r2SCAN+rVV10 gives the reaction Al-O + NH3 → Al-NH2 + H-O of one molecule with one Al-O bond in amorphous LaAlO3 (at one 1.79 Å bond picked as typical, with the attacked Al bonded to 4 O, and the leaving O to 2 Al and 1 La at angles of 93° and 126° to the bond, before the molecule comes) (remark: a learned potential made the glass) a net Bader charge of the aluminum atom under attack of 2.47 e and an AIM charge on the departing oxygen atom of -1.63 e.
r2SCAN+rVV10 predicts that the reaction Al-O + H2 → Al-H + H-O of one molecule with one Al-O bond in Al₂SiO₅ with an amorphous structure (at one 1.92 Å bond picked for a low transition state, with the attacked Al bonded to 5 O, and the leaving O to 3 Al at angles of 124° and 127° to the bond, at the transition state) (remark: a learned potential made the glass) has a net Bader charge of the aluminum atom under attack of 2.48 e, an AIM charge on the departing oxygen atom of -1.53 e, a Bader charge on the attacking H atom of the molecule of -0.51 e and a Bader charge of the transferred hydrogen of 0.40 e.
r2SCAN+rVV10 gives the reaction Al-O + H2 → Al-H + H-O of one molecule with one Al-O bond in Zr₂Al₂O₇ with an amorphous structure (at one 1.81 Å bond picked for a low product, with the attacked Al bonded to 5 O, and the leaving O to 2 Al and 1 Zr at angles of 104° and 136° to the bond, before the molecule comes) (remark: a learned potential made the glass) a net Bader charge of the aluminum atom under attack of 2.50 e and an AIM charge on the departing oxygen atom of -1.57 e.
r2SCAN+rVV10 predicts that the reaction Al-N + H2 → Al-H + H-N of one molecule with one Al-N bond in Al₃O₃N with an amorphous structure (at one 1.92 Å bond picked for a low transition state, with the attacked Al bonded to 1 O and 3 N, and the leaving N to 4 Al at angles of 101°, 106° and 133° to the bond, at the transition state) (remark: a learned potential made the glass; other bonds change too) has a net Bader charge of the aluminum atom under attack of 2.45 e, an AIM charge on the departing nitrogen atom of -2.22 e, a Bader charge on the attacking H atom of the molecule of -0.36 e and a Bader charge of the transferred hydrogen of 0.17 e.
r2SCAN+rVV10 predicts that the reaction Al-O + H2 → Al-H + H-O of one molecule with one Al-O bond in HfAl₂O₅ with an amorphous structure (at one 1.79 Å bond picked as typical, with the attacked Al bonded to 4 O, and the leaving O to 1 Al and 2 Hf at angles of 120° and 128° to the bond, with the molecule beside it, before it reacts) (remark: a learned potential made the glass) has a net Bader charge of the aluminum atom under attack of 2.49 e, an AIM charge on the departing oxygen atom of -1.43 e, a Bader charge on the attacking H atom of the molecule of 0.01 e and a Bader charge of the transferred hydrogen of -0.02 e.